Calculated properties

Compound & Symmetry & System & Theory & Remark & Result \\
\hline
single gas-phase pair of neutral V and I atoms & - & most stable electronic state found within the spin-unrestricted approach & scalar-relativistic r2SCAN & - & expectation value of S² (1.3 Å apart) 12.02; expectation value of S² (1.4 Å apart) 6.04; expectation value of S² (1.5 Å apart) 6.05; expectation value of S² (1.6 Å apart) 6.04; expectation value of S² (1.8 Å apart) 6.04; expectation value of S² (2 Å apart) 6.03 \\
HfSiO4 & I41/amd & interstitial H next to interstitial H, charge -1, spin 1/2, about C2 symmetry & DD-PBE0 on HSE06 geometries & this charge is never the stable one & net spin on all the H atoms 0.66 electrons; net spin on all the Hf atoms 0.02 electrons; net spin on all the O atoms 0.26 electrons; net spin on all the Si atoms 0.07 electrons \\
trigonal YOF & - & Zr at the Y position (Zr_Y) & HSE & less sure for a partly filled d or f shell; the carriers may be the host's own; a charge may not be stable; the host's gap may be too narrow; this method missed its lab check & transition level above valence band (0/-1) 5.99 eV; transition level below conduction band (0/-1) 0.64 eV \\
gold at the coincidence-lattice interface of copper (111) with the (0001) face of β-phase Si3N4 & - & solute replacing the most compressed Cu atom, one per 0.50 nm², 9:1 surface-cell coincidence, 0° rotation, strain on Si3N4 -0.3% and -0.3% & r²SCAN & not checked against measurements; an idealized interface, with no sites tried inside the Si3N4 & segregation energy from a substitutional site in bulk Cu (negative if bound) -0.05 eV \\